- barium yttrium ruthenium oxide (Fm-3m, #225): r²SCAN mass density 6.39 g/cm³, formation energy with respect to competing phases -70 meV atom⁻¹, crystal binding energy relative to isolated atoms 5.91 eV per atom